First-principles data

Q: What does r2SCAN give for HgGe3C2 (P3m1)?
A: The density of states within about 0.2 eV of the Fermi energy is 0.273 states/eV per atom.

Q: What does r2SCAN give for RhPd8 (I4/mmm) (+2.25% biaxial strain in the (001) plane, other dimensions held)?
A: The density of states within about 0.2 eV of the Fermi energy is 2.214 states/eV per atom and the average in-plane stress (tensile positive) is 7.963 GPa.

Task: estimate the r2SCAN result for Mo2PrSi2C (P4/mmm) ((001) in-plane biaxial strain of -0.75%).
Answer: density of states within about 0.2 eV of the Fermi energy 0.461 states/eV per atom, strain energy per atom 2.576 meV atom⁻¹ and average in-plane stress (tensile positive) -3.381 GPa

Q: What does MS-B86bl give for Mn3Co5Pt2 (P3m1) (remark: doubtful)?
A: The density of states within about 0.2 eV of the Fermi energy is 0.987 states/eV per atom and the largest local spin magnetic moment μ_spin is 3.267 μ_B.